First-principles data

Calculations on RhPd3 (Pm-3m, no. 221) (using the Pd3Ag cell parameters) with HSE06 yield a DOS within ~0.2 eV of EF of 1.291 states/eV per atom.
With LDA, we obtain for SrRbH2F (P4/mmm, no. 123) a theoretical band-gap energy of 2.18 eV.
With HSE06, we obtain for AlPO4 (Cmcm) a theoretical band-gap energy of 7.30 eV. In experiments on AlPO4 (phase not stated), the optical gap is 8.1 eV.
With vdW-DF3-opt2, we obtain for TiHf2S6 (C2/m, no. 12) (remark: doubtful: it includes the strain energy of another functional's geometry) an E_f of -1.65 eV atom⁻¹.